Simulation summary

| Crystal | Symmetry | Theory | Result |
|---|---|---|---|
| Ag4Fe2Mo3O14 | R3m | r²SCAN+U | volumetric mass density 5.40 g/cc; energy relative to the most stable decomposition products 47 meV per atom |
| Rb$_5$CsTe$_3$ | Pnma | r2SCAN | r2SCAN electronic dielectric constant 3.52 |
| Mn$_3$SiO$_8$ | Pmc2$_1$ | r²SCAN+U | calculated energy band gap 2.13 eV |
| Ta2Re2C3 | R-3m | r2SCAN | shear elastic modulus 90.6 GPa; E-modulus 248 GPa |
| V2GaSn | Cmmm | r2SCAN | ΔE$_f$ -0.10 eV atom⁻¹ |
| WHfO$_4$ | P2$_1$/c | r2SCAN | B$_0$ 230 GPa |
| NiCm$_2$HfAs$_2$F$_4$ | P3m1 | HSE06 | E (HSE06) 134 GPa; shear modulus calculated with the HSE06 hybrid functional 51 GPa; Heyd–Scuseria–Ernzerhof (HSE06) bulk modulus B 116 GPa; specific acoustic impedance 42.9 MRayl |
| BaGeIrO6 | P-31c | r2SCAN | calculated energy band gap 0.49 eV |